Simulation summary

We ran r²SCAN on r²SCAN+rVV10 geometries on the reaction Si-O + HCl → Si-Cl + H-O of one molecule with one Si-O bond in low-density non-crystalline SiO2 (at the bond with the lowest transition state found) (remark: barely checked against measurements; the glass is a bond-switching model; probably about 0.2 eV too low, to judge by coupled cluster on molecules; the attacked bond doesn't fully break) and found that its activation barrier (from the molecule's lowest state beside the bond) is 0.97 eV.

When the etch step (*N)2(*NH)SiF + HF(g) + iPrOH(g) → (*N)2SiF2···*NH2 + CH3(CH(CH3)(OH))(g) (HF adding across the Si-N back bond (to *NH), with iPrOH as the proton's relay) on β-Si3N4 (0001) slab with 6.0 surface NH2 and 6.0 surface NH per square nanometer (1.50 nm² cell) is calculated with rev-vdW-DF2//r²SCAN+rVV10 (remark: r2SCAN+rVV10 missed its lab check on barriers), the activation barrier (from the adsorbed state) is 1.23 eV, the transition-state energy (relative to the separated reactants) is -0.06 eV, the reverse barrier (from the adsorbed products) is 0.42 eV and the overall barrier (largest rise from any state to a later one, desorption included) is 1.47 eV.

We ran HSE06-D3(BJ)//r²SCAN+rVV10 with a CCSD(T) cluster correction on the etch step (*Ge)GeH2Cl + HF(g) → *GeH + GeH2ClF(g) (HF breaking the last Ge-Ge back bond) on Ge(111), with one H on each top Ge atom (1.25 nm² cell) (remark: r2SCAN+rVV10 missed its lab check on barriers) and found that its activation barrier (from the adsorbed state) is 2.26 eV, its transition-state energy (relative to the separated reactants) is 2.02 eV and its reverse barrier (from the adsorbed products) is 2.02 eV.